Simulation summary

sixfold-coordinated site on the α-AlF$_{3}$ (01$\bar{1}$2) surface, ligand transfer F* + Zn(CH3)2 → CH3* + ZnF(CH3), which hands CH3 to a top Al atom (originally bonded to 6 F), 1.92 nm² cell
functional: r2SCAN+rVV10
remark: not checked against measurements
energy of the most strongly bound state found relative to the separated reactants: -1.63 eV
energy change from the most tightly bound state found to the separated products: 2.62 eV